Within DFT-r2SCAN, tetragonal AgNiTi₄ in P4/mmm, tetragonal is found to have a density of states within about 0.2 eV of the Fermi level of 0.671 states/eV per atom.